Q: What does HSE give for the (110) surface of Zn2SnGeN4 (Pmn21) (ending in GeN over ZnN, from the bulk band edges)?
A: The electron affinity is 4.21 eV.

Q: What does HSE give for the TbBi2O4Br(001) surface (P4/mmm) (terminated by a half-occupied layer of Br over Bi, from the bulk band edges) (remark: 4f levels left out)?
A: The electron affinity is 5.12 eV.

Q: What does HSE give for the Ba2PdO3(110) surface (Immm) (terminated by Ba2PdO2 over O, from the bulk band edges)?
A: The electron affinity is 1.52 eV.

Q: What does HSE give for the KVP2S7(021) surface (C2) (terminated by S over S and P, from the bulk band edges)?
A: The electron affinity is 3.93 eV.

Task: estimate the HSE result for the (101) surface of LiMgAsO4 (Pnma) (ending in half a plane of Li over 2 O, from the bulk band edges).
Answer: electron affinity 1.62 eV

Task: estimate the HSE result for the (10-2) surface of YScTe3 (P21/m) (ending in Te over Te and Sc, from the bulk band edges).
Answer: electron affinity 4.55 eV

Task: estimate the r²SCAN result for the Ag2F5(10-2) surface (P-1) (terminated by F over F and F, from the bulk band edges).
Answer: electron affinity 7.94 eV

Task: estimate the r²SCAN+rVV10 result for the (010) surface of HgCdSe2 (Pmn21) (ending in CdSe over CdSe, from the bulk band edges).
Answer: electron affinity 5.63 eV

Q: What does HSE give for the stillwellite-type CaBPO5(01-12) surface (terminated by BO2 over O, from the bulk band edges)?
A: The electron affinity is 1.87 eV.

Q: What does HSE give for the (10-10) surface of NiSc7Br12 (R-3) (ending in Br over Br, Br, Sc, Br, Sc, Br, ScBr and NiSc, from the bulk band edges)?
A: The electron affinity is 3.36 eV.

Task: estimate the HSE result for the C13H14Cl2N2Zn(001) surface (P21/m) (terminated by 2 H over 2 H and H2Cl, from the bulk band edges).
Answer: electron affinity 2.19 eV

Task: estimate the HSE result for the K4P2S6·4H2O(001) surface (P21/c) (terminated by O (out of SO) over S (out of SO) and 2 H, from the bulk band edges).
Answer: electron affinity 1.52 eV

Q: What does HSE give for the RbCdBr3(001) surface (Pnma) (terminated by Br over Rb, from the bulk band edges)?
A: The electron affinity is 2.82 eV.

Task: estimate the r²SCAN+U result for the ZnMnSiO4(010) surface (Cmcm) (terminated by a half-occupied layer of O over Zn, from the bulk band edges).
Answer: electron affinity 4.63 eV

Task: estimate the HSE result for the SrZnV2O7(100) surface (P21/c) (terminated by O over O and SrZnVO2, from the bulk band edges).
Answer: electron affinity 4.03 eV

Q: What does HSE give for the SrZrO3(001) surface (Cmcm) (terminated by O over Zr2O2, from the bulk band edges)?
A: The electron affinity is 1.34 eV.